First-principles data

Calculations on bromine incorporated on the selenium sublattice (site 2 of 3) in a sheet of W3Se5S (1 in 20) with PET-OMat-S (machine-learned potential) yield a substitution energy of 0.93 eV. Calculations on a 2D slab of rhombohedral BiSbTe3 in R3m (1 layer) with PBEsol+D3(BJ) yield an electron affinity of 4.23 eV. Calculations on a 2D slab of trigonal HfTe2 in P-3m1 (1 layer) with PBE+D3(BJ) yield a mean distance to the nearest neighbour of 2.880 Å, a height between the outermost atoms of 3.583 Å and a lattice constant a of 3.905 Å. Calculations on monoclinic Sn2HfSSe5 in Cm with r²SCAN+D3(BJ) yield a mean spacing of the layers of 6.208 Å. Calculations on monoclinic Sb2STe2 in P2_1/m with DFT-r2SCAN (remark: doubtful: the k-points may have missed a band edge, or a crossing of bands) yield a calculated band gap of 0.57 eV. Calculations on carbon incorporated on the nitrogen sublattice (next to 3 Si) in hexagonal ordered Ge1.5Si1.5N4 in P-6 (1 in 16) with DFT-PBE yield a substitution energy of 3.18 eV. With PBE+D3(BJ), we obtain for a 2D slab of orthorhombic YLaTe6 in Amm2 (1 layer) a density of states within about 0.2 eV of the Fermi level of 0.225 states/eV per atom. With RPBE, we obtain for a (110)-oriented antifluorite Li2Se surface (4.3 Å film) an electron affinity of 1.05 eV. Calculations on a (001)-oriented monoclinic NiPd3 surface in C2/c (4.4 Å film) with DFT-PBEsol yield a surface energy of 1.73 J/m². With PET-OMat-S (machine-learned potential), we obtain for neutral aluminum on the ruthenium site in tetragonal Al2AgNiRu in I4mm (25-atom cell, from the pure elements) a defect formation energy of -0.12 eV. Calculations on Ta2MoWO11 in R3m with DFT (LDA) (remark: doubtful: it includes the strain energy of another functional's geometry) yield an energy of mixing from Ta2Mo2O11 and Ta2W2O11 in the R-3m structure of 0.271 meV/atom. Calculations on the (100) surface of MgPb in Pmma (10.7 Å film) with DFT-PBEsol yield a surface energy of 0.45 J/m². Calculations on monoclinic Ru3OsP8 in C2/m with DFT-PBEsol (remark: doubtful) yield a static permittivity of 31.1. With PET-OMat-S (machine-learned potential), we obtain for a neutral missing gallium atom (8-fold site) in rhombohedral Ga2PdPtLi4 in R3m (32-atom cell, from the pure elements) a defect formation energy of 1.64 eV. Calculations on WCr2P3 in P-6m2 with DFT-PBE yield a density of states within about 0.4 eV of the Fermi level of 0.546 states/eV per atom. Calculations on CsSbO2 in C2/c with LAK yield a calculated band gap of 2.82 eV.